At the r2SCAN ΔSCF on r2SCAN+rVV10 geometries level, a surface Al atom (bonded to 3 O, and to N of the adsorbate; 0.3 Å above the adsorbate-free surface's top heavy atom) beside intact adsorbed SiH2(NMe2)2 on bare α-Al2O3(0001) (coverage 0.73 per nm²) (remark: its lab check passed, but had no case like this; partly dissociated, with a bond stretched by over 18%; its calibration, in a metal, may not carry over; a bond of the surface opens) shows an Al 2p3/2 BE (vs. E_vac of the adsorbate-free surface, one-point calibration to experiment) of 77.83 eV.